Simulation summary

formula  symmetry  case  functional  remark  CQ(⁴⁵Sc) [MHz]
4H-silicon carbide  P63mc, no. 186  beryllium-scandium pair (Be_Si–Sc_Si), 4H polytype, charge -2, spin 1/2, on the hexagonal site of Si and the quasi-cubic site of Si, about Cs symmetry, nucleus: Sc with 5 C at 2.10 to 2.79 Å, part of the defect, 2.11 Å from the atom with the most spin  PBEsol on HSE06 geometries  not checked against measurements  11.0
HfZrO4 (HZO)  Pc, no. 7  scandium-hydrogen pair (Sc_Hf–H_i), polar orthorhombic phase, Hf and Zr in alternate (001) planes, charge +1, spin 1/2, about C1 symmetry, nucleus: Sc with 7 O at 2.05 to 2.32 Å and 1 H at 2.28 Å, part of the defect, 2.15 Å from the atom with the most spin  PBEsol on HSE06 geometries  not checked against measurements  -16.4